DFT results

- SrPt3 (C2/m), Au substituting for Pt (site 2 of 3), 1 in 27: PBEsol substitution energy E_sub -0.01 eV